DFT results

Mn2Pd8Ga [C2/m] was studied in PET-OMat-S (machine-learned potential) (remark: not the ground state), where its lowest optical phonon at the zone centre (negative if imaginary) equals 64.81 cm⁻¹.